With RPA@r2SCAN, we obtain for RuAl2 (#123) an E_form of -0.51 eV/atom.
With mBJ, we obtain for SrCa2Se3 (#164) a directionally averaged hole effective mass (harmonic mean) of 0.530 m_0.
With PBEsol, we obtain for TiFe2Sn (#225) (in the TiRu2Sn lattice) (remark: doubtful) a frequency of the lowest Γ-point optical mode (negative values denote imaginary frequencies) of 136.3 cm^-1.
Calculations on LiAg3TiSe2S2 (#35) with r2SCAN+D3(BJ)-ATM yield a theoretical energy gap of 1.54 eV.
With r2SCAN-L, we obtain for Hf2PdIr (#225) an average volume per atom of 17.8 Å^3/atom.
With DD-r2SCANH+SOC, we obtain for CdZn5S4Te2 (#8) a theoretical direct band gap of 1.944 eV.
Calculations on HfZr2 (#191) with SOGGA yield an average volume per atom of 21.7 Å^3/atom.
Calculations on tin monoxide (#225) with r2SCAN yield a ρ_calc of 6.840 g/cc, an average nearest-neighbor distance ⟨d_NN⟩ of 2.538 angstrom, a lattice parameter along the a axis of 5.076 angstrom and an average Sn-site bond length (6 nearest neighbors) of 2.538 angstrom. When SnO (tP4, P4/nmm) is measured, the density is 6.45 g/cm³.